Simulation summary

We ran DFT (r2SCAN) on dilute-limit Si incorporation in λ-WFe2 (remark: it replaces Fe; with a chemical potential of 0.0 eV for the replaced atom) and found that its heat of solution from its element is -1.57 eV.
When the Bi_Lu + Lu_Bi antisite pair in Bi1 Lu1 O4 (C2/c) (charge: 0) is calculated with DFT (r2SCAN), the energy to exchange two nearby atoms is 1.28 eV.
We ran DFT (r2SCAN) on the (010) surface of W2C (Pnnm) (ending in W over C) and found that its tensile surface stress averaged over directions is 2.3 N/m.
We ran DFT (r2SCAN) on delafossite LaCuO2 (R-3m) and found that its energy above hull is 19 meV/atom, its cohesive energy is 5.87 eV/atom and its density is 5.38 g/cm³.